- Cu-Sn compound Cu6Sn5 [C2/c, No. 15], η′-phase structure, axes b < c < a, β = 98°, in shear on (100) along [010], other stresses relaxed: r²SCAN strain energy at 1.4% shear strain 0.5 meV/atom, strain energy at 3.5% shear strain 2.7 meV/atom, strain energy at 7% shear strain 10.9 meV/atom, strain energy at 10.5% shear strain 24.4 meV/atom, strain energy at 14% shear strain 43.1 meV/atom, strain energy at 17.5% shear strain 65.4 meV/atom
- a shorted capacitor of polar (Pca21) Hf0.5Zr0.5O2 (111) between Ir(111) electrodes, 6 cation planes thick, ordered alloy, fcc Ir strained to fit the film, abrupt single-domain model, polarization counted from cubic fluorite, with 1/2 H added for each outermost cation at its top interface, polarized away from the top interface: LDA on r2SCAN+rVV10 geometries (remark: the same calculation in HSE06 missed its lab check) electron Schottky barrier height with polarization pointing away from the interface 1.81 eV, electron barrier height for polarization directed toward the interface 1.91 eV, Φp (P pointing away from the interface) 2.14 eV, hole barrier Φh at the interface with positive bound polarization charge 2.05 eV
- rutile SnO2 [P42/mnm], N on O's site next to Zn on Sn's site, in its lowest form at each charge: r²SCAN (remark: the supercell may bias an open shell's anisotropy; not checked against measurements) linear strain dependence of the formation energy under in-plane biaxial tension on (001), defect charge +2, Fermi level pinned at the valence band edge -92 meV/%, minimum ∂E_form/∂ε over orientations, uniaxial tension along [100] with lateral relaxation, charge state +2, Fermi level at Ev -29 meV/%, max ∂E_form/∂ε for [100] uniaxial stress, tension positive, maximum taken over orientations, charge state q = +2, εF = VBM -8 meV/%
- breakdown of CH2CH already adsorbed on Al/Ru-terminated RuAl(110) into CH2* and CH*: rev-vdW-DF2 (remark: not checked against measurements) ΔrE for separately adsorbed species -0.18 eV
- amorphous GaZnO_x (Ga/Zn = 2/1), Zn atom (bonded to 3 O; 3.98 Å from the defect) at an O vacancy holding one H (charge +1; as H on metal; the missing O was bonded to 2 Ga and 1 Zn; nearest metals Ga at 1.9 Å, Zn at 2.0 Å, Ga at 2.5 Å, Ga at 2.5 Å and Zn at 3.5 Å): HSE06 on r2SCAN geometries (remark: such values missed their lab check; a learned potential made the glass; includes a lasting rearrangement of the glass) ⁶⁷Zn quadrupolar coupling constant C_Q 53.6 MHz
- non-crystalline Hf2Si2O5N2, reaction Hf-O + H2 → Hf-H + H-O of one molecule with one Hf-O bond, at one representative 2.11 Å Hf–O bond, attacked Hf coordinated by 4 O and 2 N, leaving O by 1 Si and 2 Hf at 97° and 100° to that bond: r2SCAN+rVV10 (remark: this method missed its lab check on reaction energies; a learned potential made the glass; other bonds change too; the search is unsure in glasses with a metal; the search may have missed a lower form) energy of reaction from the separated gas molecule and glass, negative when energetically favored 2.35 eV
- A-La2O3, substitutional Sn on the La site, μ_tot(q = 0) = 1 μB, μ_tot(q = -1) = 0 μB: r²SCAN (remark: one charge is never the lowest (negative U); this method missed its lab check) ε(-1/0) − Ev 2.01 eV, Ec − ε(-1/0) 2.21 eV
- loss of one H atom from adsorbed CH3CH2OH to the Ru(0001) surface, leaving CH3CHOH* and H*, at a CO precoverage of 9.8 per nm², lateral cell area: 1.02 nm²: harmonic transition-state theory on rev-vdW-DF2 (remark: this method missed its lab check on clean surfaces' barriers; the barrier may be too high, as the path starts above the reactants' lowest state; any barrier to entering the layer is left out) log10 of the reactive sticking coefficient at 300 °C, neglecting site blocking by the layer -6.4